{"compound": "α-cristobalite SiO2(101) with a single-silanol density of 4.9 nm⁻²", "system": "reaction O-SiHMe2* + H → O-SiHMe(CH2)* + H2 (hydrogen abstraction by a radical; following O-H* + SiH2Me2 → O-SiHMe2* + H2; the grafted Si is bonded to one O of the surface), calculated in a cell of 1.63 square nanometers", "method": "r2SCAN+rVV10", "zero-point correction to the activation barrier (from the adsorbed state) [eV]": -0.08, "zero-point correction to the transition-state energy (relative to the separated reactants) [eV]": -0.06, "zero-point correction to the reaction energy (from the separated reactants to the separated products) [eV]": -0.08}
{"compound": "(111) surface of silicon with one H atop every top-layer Si atom", "system": "etch step (*Si)3SiCl + Cl2(g) → (*Si)2SiCl2 + *SiCl (Cl2 breaking the Si-Si back bond), simulation cell with a 1.15 nm² cross-section parallel to the surface", "method": "r2SCAN+rVV10", "zero-point correction to the activation barrier (from the adsorbed state) [eV]": -0.01, "zero-point correction to the transition-state energy (relative to the separated reactants) [eV]": 0.00, "zero-point correction to the adsorption energy before reaction [eV]": 0.01}